a Si dangling bond (backed by three Si) near the interface of HfO2/SiO2 on Si(001) (0.4 Å into the Si from interface 1, the upper (001) face of Si against SiO2, total charge +1, reaction: Si-H + H on an anion → bare Si + H2) was studied in DFT-r2SCAN (remark: one path at one site in one model; the products have a lower arrangement; the same calculation in HSE06 missed its lab check), where its energy of the final state relative to the neutral dangling bond alone, H2 in the gas and a hole at the valence edge of Si equals 0.14 eV.